Simulation summary

Within r²SCAN+rVV10, Pt(001) bonded to SnO2-ended cubic perovskite-structured BaSnO3(001) (remark: this method failed a lab check: a work of adhesion's change between two substrates) is found to have an interfacial work of separation of 1.97 J/m^2, an adhesion work (no more than twice the surface energy of the metal) of 1.97 J/m^2 and a wetting angle of 102 °. a hexagonal Hf(0001)/hexagonal GaN(0001)B stack, lattice match 3 was studied in r²SCAN+rVV10 with HSE06 band edges (remark: this method failed a lab check: a barrier's change between two metals on one substrate), where its Schottky barrier to the conduction band equals 0.235 eV and its Schottky barrier to the valence band equals 2.96 eV. Within r²SCAN, a PtSr/a-HfO2 gate stack (remark: a learned potential made the glass; this method failed a lab check: effective work function on HfO₂) is found to have an effective work function of 3.44 eV. TaB [Fm-3m] was studied in r²SCAN, where its ρ equals 13.23 g/cm³, its formation energy ΔEcp relative to the most competing phases equals 157 meV/atom, its cohesive energy Ec equals 7.80 eV atom⁻¹ and its DOS(EF) equals 0.16 per eV per atom. When TaB (orthorhombic, Cmcm) is measured, the density is 14.29 g/cm³ (theoretical density). a fluorite-type PtIn2(111)/cubic CaS(100) stack was studied in r²SCAN+rVV10 with HSE06 band edges (remark: this method failed a lab check: a barrier's change between two metals on one substrate), where its Schottky barrier to the conduction band equals 1.08 eV and its Schottky barrier to the valence band equals 2.31 eV. the Hg0.6875Zn0.3125S0.0625Te0.9375–Hg0.375Cd0.625S0.25Te0.75 heterointerface, strained to CdTe (001) was studied in HSE06 with spin–orbit coupling, where its ΔEc (Hg0.375Cd0.625S0.25Te0.75 relative to Hg0.6875Zn0.3125S0.0625Te0.9375) equals 0.140 eV, its ΔEv (Hg0.6875Zn0.3125S0.0625Te0.9375 relative to Hg0.375Cd0.625S0.25Te0.75) equals 0.212 eV, its calculated band gap of Hg0.6875Zn0.3125S0.0625Te0.9375 equals 0.143 eV and its calculated band gap of Hg0.375Cd0.625S0.25Te0.75 equals 0.495 eV. Within r²SCAN+rVV10 with HSE06 band edges, P-3m1 CaI2(0001) on P-421m BaS3(101) is found to have a ΔEv (CaI2 relative to BaS3) of -1.49 eV and a ΔEc (CaI2 relative to BaS3) of 0.333 eV. Within r²SCAN with HSE06 band edges, an IrPt/a-Al2O3 gate stack (remark: a learned potential made the glass; doubtful) is found to have a Schottky barrier to the valence band of 3.11 eV. Within r²SCAN, the NbV2W7(100) surface [P2/m] is found to have a surface energy of 3.61 J/m^2. cubic BaSe(100) deposited on CdSb-type ZnAs(100) was studied in r²SCAN+rVV10, where its interfacial work of separation equals 0.339 J/m^2, its minimum distance across the interface d_min equals 3.30 angstrom and its interface dipole equals -0.625 eV. Within r²SCAN+rVV10 with HSE06 band edges, the β-Lu2Si2O7(010)/tetragonal Ca4As2O(103) heterojunction is found to have a ΔEv (Lu2Si2O7 relative to Ca4As2O) of -3.51 eV and a ΔEc (Lu2Si2O7 relative to Ca4As2O) of 1.35 eV. the β-PbF2(111)/cubic PbSe(111) heterojunction, lattice match 2 was studied in r²SCAN+rVV10 with HSE06 band edges, where its ΔEv (PbF2 relative to PbSe) equals -3.35 eV and its ΔEc (PbF2 relative to PbSe) equals 1.77 eV. rutile IrO2(100) deposited on trirutile ZnSb2O6(100) was studied in r²SCAN+rVV10 (remark: this method failed a lab check: work of separation), where its interfacial work of separation equals 3.87 J/m^2. Within r²SCAN with HSE06 band edges, BeTe(001) with a Cr3Si overlayer (remark: this method failed a lab check: a barrier's change between two contacts on one III–V crystal; this method failed a lab check: a barrier's change between two nitrides or other such compounds on Si or Ge) is found to have a Schottky barrier to the conduction band of 2.30 eV and a Schottky barrier to the valence band of 0.104 eV. the cubic GaP(110)/hexagonal CuAlO2(10-10) heterojunction was studied in r²SCAN+rVV10 with HSE06 band edges, where its ΔEv (GaP relative to CuAlO2) equals 0.825 eV and its ΔEc (GaP relative to CuAlO2) equals -0.466 eV. Within r²SCAN, Zn2Cr7Se3S6 [P-31m] is found to have a volume of 17.1 Å3/atom. Within r²SCAN+rVV10, tetragonal CdAs2(110) deposited on tetragonal MgF2(101) is found to have an interfacial work of separation of 0.382 J/m^2, a minimum distance across the interface d_min of 2.38 angstrom and an interface dipole of 0.481 eV. Within r²SCAN+rVV10 with HSE06 band edges, the trigonal MgBr2(0001)/cubic BAs(110) heterojunction is found to have a ΔEv (MgBr2 relative to BAs) of -2.58 eV and a ΔEc (MgBr2 relative to BAs) of 1.13 eV. Within r²SCAN+rVV10 with HSE06 band edges, Pnnm CaCl2(010) on Fm-3m MgO(100) is found to have a ΔEv (CaCl2 relative to MgO) of -2.38 eV and a ΔEc (CaCl2 relative to MgO) of -2.03 eV. Within r²SCAN+rVV10, fcc Pb(110) deposited on hexagonal AlN(11-20) is found to have a minimum distance across the interface d_min of 2.48 angstrom and an interface dipole of -0.0676 eV. Mg4HgAl2Te4Se4 [I-4m2] was studied in r²SCAN+rVV10, where its volume equals 30.1 Å3/atom. Within r²SCAN+rVV10, Ni9Ge2Si [P-3m1] is found to have a r2SCAN+rVV10 work of adhesion Wad with Cu(001) of 3.43 J/m^2, a γ_int with Cu(001) (r²SCAN+rVV10) of 0.88 J/m^2 and a r2SCAN+rVV10 wetting ratio with Cu(001) of 0.84. Within r²SCAN+rVV10, cubic CoCr2O4(111) deposited on hexagonal WSe2(0001) is found to have an interfacial work of separation of 0.313 J/m^2, a minimum distance across the interface d_min of 2.65 angstrom and an interface dipole of 0.498 eV. Within r²SCAN+rVV10 with HSE06 band edges, I-42d ZnSnP2(110) on Fm-3m BaSe(100) is found to have a ΔEv (ZnSnP2 relative to BaSe) of 0.817 eV and a ΔEc (ZnSnP2 relative to BaSe) of -0.133 eV. Within r²SCAN+rVV10, cubic Na2Se(110) deposited on rhombohedral Ba3As2O8(01-12), lattice match 2 is found to have an interfacial work of separation of 0.614 J/m^2, a minimum distance across the interface d_min of 2.27 angstrom and an interface dipole of 0.963 eV. Within r²SCAN+rVV10 with HSE06 band edges, the cubic RbH(110)/monoclinic Cu2SiS3(010) heterojunction is found to have a ΔEv (RbH relative to Cu2SiS3) of 0.435 eV and a ΔEc (RbH relative to Cu2SiS3) of 1.83 eV. Within HSE06 with spin–orbit coupling, the Ga0.25In0.75As–Al0.5625Ga0.4375As0.375Sb0.625 heterointerface, strained to In0.25Al0.75As (001) is found to have a ΔEc (Al0.5625Ga0.4375As0.375Sb0.625 relative to Ga0.25In0.75As) of 0.977 eV, a ΔEv (Ga0.25In0.75As relative to Al0.5625Ga0.4375As0.375Sb0.625) of -0.280 eV, a calculated band gap of Ga0.25In0.75As of 0.468 eV and a calculated band gap of Al0.5625Ga0.4375As0.375Sb0.625 of 1.17 eV. Within r²SCAN, CaGeN2 [I-42d] is found to have a ρ of 4.45 g/cm³, a formation energy ΔEcp relative to the most competing phases of 7 meV/atom and a cohesive energy Ec of 4.68 eV atom⁻¹. Within r²SCAN, TiNbNH [P3m1] is found to have a ΔEf of -1.05 eV atom⁻¹. the cubic BaO(100)/orthorhombic ZnSb(100) heterojunction was studied in r²SCAN+rVV10 with HSE06 band edges, where its ΔEv (BaO relative to ZnSb) equals -1.48 eV and its ΔEc (BaO relative to ZnSb) equals 1.08 eV. Within r²SCAN, Ta3N [C2/c] is found to have a ΔEf of -0.77 eV atom⁻¹. Within r²SCAN+rVV10, tetragonal RbN3(112) deposited on cubic InP(100) is found to have an interfacial work of separation of 0.533 J/m^2, a minimum distance across the interface d_min of 2.42 angstrom and an interface dipole of -2.00 eV.